Formula & Space group & Method & Shear modulus [GPa] & Young's modulus [GPa] \\
\hline
hexagonal Pt2Si & - & r2SCAN meta-GGA & 33 & 95 \\
trigonal SrGe2S2 & P-3m1 & r²SCAN+rVV10 & 26 & 66 \\
hexagonal Sc2Ti2PN3 & P63/mmc & DFT (PBEsol) & 143 & 352 \\
orthorhombic Cs3TaTe2S2 & Pnma & r²SCAN+rVV10 & 6 & 17 \\